Calculated properties

r²SCAN gives Al substituting for Sc at the Σ5 (210)[001] symmetric tilt grain boundary in L12 Al3Sc (segregant areal density 0.89 nm^-2) (remark: not checked against measurements) a segregation energy from the same sort of site in bulk Al3Sc (negative if bound) (most stable site) of -0.44 eV.